First-principles data

Co2Cu2Ag3Al [P4mm] by r2SCAN meta-GGA (remark: doubtful) => near-EF spin polarization -11.45 %
cubic BeZn3Se4 [P-43m] by HSE06 hybrid DFT => formation energy per atom -0.87 eV atom⁻¹
hexagonal yttrium disilicide, Sn replacing Y, 1 out of 8 by r2SCAN meta-GGA => cell parameter a 4.092 Å, lattice parameter c 4.003 Å, average distance from the impurity site to the 12 nearest atoms 3.108 Å, change in average atomic volume 1.045 %
A15 Nb3In, vanadium replacing In, 25% V doping by HSE06 hybrid DFT => DOS within ~0.4 eV of EF 0.826 states/eV per atom
monoclinic Co3Ni2AgAl15 [Cm] by r2SCAN meta-GGA (remark: doubtful: it includes the strain energy of another functional's geometry) => formation energy per atom -0.15 eV atom⁻¹
(010)-oriented monoclinic Pb3CdSeTe3 surface [Cm], film 8.8 angstroms in thickness by HSE06 hybrid DFT => ionization potential 5.26 eV
(001)-oriented orthorhombic KTlCdSnTe4 surface [I222], film 12.7 angstroms in thickness by MS1 => electron affinity 4.13 eV
tetragonal La4PdNi [P4/mcc], neutral La self-interstitial, 24-site supercell by r2SCAN meta-GGA => DOS within ~0.4 eV of EF 1.035 states/eV per atom
MgGe2I6 [C2/m], sheet, 1 layer by vdW-DF2 => electron affinity 3.40 eV
tetragonal NbRhPtZn [I-4m2] by MS1 => DOS within ~0.4 eV of EF 0.413 states/eV per atom
Sc2GaSn3 [I41/amd] by optPBE-vdW => DOS within ~0.4 eV of EF 0.512 states/eV per atom
La2ZnCd2Ga2 [Cm] by DFT (PBEsol) => bulk modulus K 65 GPa